compound & case & functional & remark & out-of-plane strain ε_zz in the middle of the film (vs. bulk at the same in-plane lattice constants) [%] \\
\hline
a shorted capacitor of tetragonal (P4mm) PbZr0.5Ti0.5O3 (001) between TiN(001) electrodes & 17 cation planes thick, ending in (Zr,Ti)O2, ordered alloy, rock-salt TiN strained to fit the film, abrupt single-domain model & r2SCAN+rVV10 & not checked against measurements; the electrode is strained by up to 5.5% & -0.4 \\